First-principles data

- TaNbSe8 (P422): LDA electronic density of states near the Fermi level (within about 0.4 eV) 0.272 states/eV per atom
- TiNbCN (P-6m2), neutral N vacancy (next to 1 Nb and 4 Ti), 36-atom cell: AM05 electronic density of states near the Fermi level (within about 0.4 eV) 0.480 states/eV per atom
- WNbS2Se2 (P-6m2): GFN1-xTB (tight binding) electronic density of states near the Fermi level (within about 0.4 eV) 0.585 states/eV per atom
- Zr6CN3 (R3, rhombohedral), boron-on-nitrogen substitution (BN) (site 1 of 3), 1 of 9 replaced: LDA electronic density of states near the Fermi level (within about 0.4 eV) 0.588 states/eV per atom
- ThAu2Al2 (P4/nmm, tetragonal), lanthanum-on-thorium substitution (LaTh), 10% La substitution: PBEsol electronic density of states near the Fermi level (within about 0.4 eV) 0.455 states/eV per atom
- ZrCoNiSi2 (I-4m2), Ta substituting for Zr, 1 in 5: PBEsol electronic density of states near the Fermi level (within about 0.4 eV) 0.657 states/eV per atom, near-EF spin polarization 1.96 %, highest spin moment of any atom 0.313 Bohr magnetons
- HfVMo2 (P2/m, monoclinic), tantalum-on-vanadium substitution (Ta_V), 25% Ta substitution: rev-vdW-DF2 electronic density of states near the Fermi level (within about 0.4 eV) 1.003 states/eV per atom
- TiZrN2 (P4/mmm): PBE electronic density of states near the Fermi level (within about 0.4 eV) 0.424 states/eV per atom
- MoSiC2 (P3m1, trigonal), neutral molybdenum vacancy defect (VMo) (site 2 of 2), periodic cell with 32 atoms: PBE electronic density of states near the Fermi level (within about 0.4 eV) 0.430 states/eV per atom
- Na2Ti2Sb2O (I4/mmm, tetragonal), neutral interstitial antimony (Sb_i), periodic cell with 35 atoms: PBEsol electronic density of states near the Fermi level (within about 0.4 eV) 0.461 states/eV per atom
- Ru2CoNiAl4 (R-3m, rhombohedral), molybdenum-on-ruthenium substitution (MoRu), 1 of 8 replaced: PW91 electronic density of states near the Fermi level (within about 0.4 eV) 0.381 states/eV per atom
- TiHfCN (I-4m2, tetragonal): AM05 electronic density of states near the Fermi level (within about 0.4 eV) 0.280 states/eV per atom
- Mg7V (Fm-3m, cubic): WC (remark: not the ground state) electronic density of states near the Fermi level (within about 0.4 eV) 0.667 states/eV per atom, near-EF spin polarization 1.69 %, highest spin moment of any atom 2.589 Bohr magnetons
- TaNb4CN4 (P-6m2, hexagonal), phosphorus-on-nitrogen substitution (PN) (next to 6 Nb), 1 of 16 replaced: PBE electronic density of states near the Fermi level (within about 0.4 eV) 0.304 states/eV per atom
- PtSeTe (P3m1, trigonal): LDA electronic density of states near the Fermi level (within about 0.4 eV) 0.336 states/eV per atom
- PdNi (P-6m2), neutral Ni vacancy, 36-atom cell: PBEsol electronic density of states near the Fermi level (within about 0.4 eV) 1.600 states/eV per atom, near-EF spin polarization -63.59 %, cell spin magnetic moment 18.27 Bohr magnetons, highest spin moment of any atom 0.824 Bohr magnetons
- InSn (P4/mmm): PBEsol electronic density of states near the Fermi level (within about 0.4 eV) 0.520 states/eV per atom
- Ta3Ti (Fm-3m, cubic), neutral titanium vacancy defect (VTi), periodic cell with 32 atoms: PBE electronic density of states near the Fermi level (within about 0.4 eV) 1.444 states/eV per atom
- Mg2Ni3Ga (R-3m, rhombohedral), neutral gallium vacancy defect (VGa), periodic cell with 24 atoms: r2SCAN electronic density of states near the Fermi level (within about 0.4 eV) 0.640 states/eV per atom
- PbSiGe2 (Pmn21, orthorhombic), neutral germanium vacancy defect (VGe) (next to 1 Pb and 3 Si), periodic cell with 32 atoms: r2SCAN electronic density of states near the Fermi level (within about 0.4 eV) 0.254 states/eV per atom
- Co3Pt2Cu3Al8 (Pmm2, orthorhombic): PBEsol electronic density of states near the Fermi level (within about 0.4 eV) 0.383 states/eV per atom, near-EF spin polarization 1.45 %, highest spin moment of any atom 0.552 Bohr magnetons
- Sc (Fm-3m), Ta substituting for Sc, 1 in 27: PBEsol electronic density of states near the Fermi level (within about 0.4 eV) 1.672 states/eV per atom
- HfZr2N3 (P-6m2, hexagonal): PBEsol electronic density of states near the Fermi level (within about 0.4 eV) 0.254 states/eV per atom
- TiNbAlC (P-6m2, hexagonal), nitrogen-on-carbon substitution (NC), 25% N substitution: PBE electronic density of states near the Fermi level (within about 0.4 eV) 0.385 states/eV per atom
- HfPtSe2Te2 (P3m1, trigonal), neutral platinum vacancy defect (VPt), periodic cell with 24 atoms: r2SCAN+D3(BJ) electronic density of states near the Fermi level (within about 0.4 eV) 0.435 states/eV per atom
- NdRh2Si2 (I4/mmm, tetragonal): r2SCAN electronic density of states near the Fermi level (within about 0.4 eV) 0.421 states/eV per atom
- RuBr3 (P63/mcm), S substituting for Br, 1 in 18: PBE+D3(BJ) electronic density of states near the Fermi level (within about 0.4 eV) 0.660 states/eV per atom
- TiMo3S4Se4 (Pmm2, orthorhombic), neutral molybdenum vacancy defect (VMo) (site 1 of 3), periodic cell with 24 atoms: r2SCAN electronic density of states near the Fermi level (within about 0.4 eV) 0.139 states/eV per atom
- TiSnSe4 (Pmn21, orthorhombic): r2SCAN electronic density of states near the Fermi level (within about 0.4 eV) 0.301 states/eV per atom
- ordered Ge0.875Si0.125 (R3, rhombohedral), neutral germanium vacancy defect (VGe) (site 2 of 3), periodic cell with 32 atoms: GFN1-xTB (tight binding) electronic density of states near the Fermi level (within about 0.4 eV) 0.271 states/eV per atom
- PtCu5 (Cmmm, orthorhombic), neutral antisite platinum on the copper sublattice (PtCu) (site 3 of 3), periodic cell with 36 atoms: PBEsol electronic density of states near the Fermi level (within about 0.4 eV) 0.356 states/eV per atom
- MnPd2 (Pnma), neutral Mn-on-Pd antisite (site 1 of 2), 24-atom cell: r2SCAN electronic density of states near the Fermi level (within about 0.4 eV) 0.374 states/eV per atom, near-EF spin polarization -4.68 %, cell spin magnetic moment 4.519 Bohr magnetons, highest spin moment of any atom 4.174 Bohr magnetons